DFT results

compound; symmetry; system; method; cubic-to-harmonic force ratio in percent at classical thermal displacements; four-phonon scattering as a percentage of all scattering of heat-carrying phonons; Wigner coherence term as a percentage of total κL
fluorite-type nickel disilicide; -; T = 300 K; r2SCAN; 16; 6; 1
LiNdP4O12; C2/c; at 600 K; r2SCAN; 18; 25; 29